Calculated properties

YMg4Ca5(110) slab (P4/mmm), t_film = 5.5 Å
functional: DFT-LDA
work function: 1.9 eV

PtMn3(311) slab (Pm-3m), t_film = 4.3 Å
functional: r2SCAN meta-GGA
remark: doubtful
work function: 3.8 eV

AlFeMnW(110) slab (F-43m), t_film = 4.1 Å
functional: r2SCAN meta-GGA
remark: doubtful
work function: 4.9 eV

GaZn2Y3(110) slab (P4/mmm), t_film = 7.5 Å
functional: r2SCAN meta-GGA
work function: 3.7 eV

Ni5Pt4(110) slab (C2/m), t_film = 10.0 Å
functional: GGA-PBEsol
work function: 5.3 eV

Rh5InAl4 (P4/mmm), (101) surface, 8.7 Å film
functional: r2SCAN meta-GGA
work function: 3.8 eV

GaRh2CaSi(100) slab (I4mm), t_film = 4.1 Å
functional: r2SCAN meta-GGA
work function: 4.1 eV

Ni5Pd(10-10) slab (P-62m), t_film = 3.8 Å
functional: HSE06 hybrid DFT
remark: doubtful
work function: 4.1 eV

VO(001) slab (P4/nmm), t_film = 13.4 Å
functional: GGA-PBEsol
work function: 2.9 eV

B2 IrYb(110) slab, t_film = 11.6 Å
functional: HSE06 hybrid DFT
work function: 3.5 eV

CaAgCuSi2 (I-4m2), (100) surface, 8.2 Å film
functional: GGA-PBEsol
work function: 4.0 eV

AlB2-type HfB2 (P6/mmm), (10-11) surface, 10.6 Å film
functional: HSE03
work function: 4.3 eV
expt.: HfB2 (P6/mmm): work function = 3.83 eV